Crystal, Symmetry, System, Functional, Remark, Result, observed
LaKO₂, P6₃/mmc, -, SevenNet-l3i5 (machine-learned potential), -, lowest optical phonon at the zone centre (negative if imaginary) 35.07 cm⁻¹, -
CrKF₆, R3̄, 120-degree spiral spin configuration, PBEsol, -, largest spin moment on one atom 0.806 μB; energy relative to the parallel start 21.80 meV per Cr atom, -
Cu₃KRb₂P₂, R3̄m, -, r2SCAN, -, energy of formation -0.37 eV/atom, -
hafnium diantimonide, Pnma, -, LDA, doubtful: it includes the strain energy of another functional's geometry, energy of formation -0.43 eV/atom, -
Mo₂Hf₃Se₉Te, P3m1, -, PBEsol+DMFT, -, largest lasting moment of a d shell in the paramagnet 0.521 μB; largest instantaneous moment of a d shell 1.964 μB; mass enhancement of the quasiparticles 1.296, -
SnCs₂Cl₂At₂, I4/mmm, external pressure of 0.5 GPa, HSE12, -, mean electron mass 0.28 m_e, -
RhCaAs, P2₁3, -, PBEsol, -, density of states within about 0.4 eV of the Fermi level 0.348 states/eV per atom, -
bismuth sulfide, P31c, +1.6% isotropic strain within the (0001) plane, HSE06, -, "calculated smallest direct gap 1.944 eV; hole mass (harmonic mean over directions) 1.339 m_e; energy relative to the unstrained cell 1.769 meV/atom; mean in-plane stress, positive in tension 0.725 GPa", Bi2S3 (Pnma): smallest direct gap = 1.7 eV (electrodeposited film)
PbHfO3, I4/m, -, r2SCAN, -, energy relative to the P4mm structure 67.06 meV/atom, -
MgZn3Se4, P-4m2, on the lattice of CdZn3Se4, BLYP, -, shear modulus (Hill average) 21.86 GPa; Young's modulus (Hill average) 56.16 GPa; elastic constant C11 81.36 GPa; elastic constant C12 15.29 GPa; elastic constant C13 33.44 GPa, -
NbAg₃Se₂Te₂, Fmm2, -, HISS, -, calculated band gap 1.34 eV, -
MoO3-II, P21/m, +1.5% shear strain between [100] and [010], B1WC, -, onset of strong absorption (10 per μm) 4.287 eV; reflectance at 589 nm 17.44 %; refractive index at 589 nm 2.434; extinction coefficient at 589 nm 0.000; refractive index at 193 nm 1.868; extinction coefficient at 193 nm 1.717, unstrained MoO3 (Pnma): refractive index = 2.3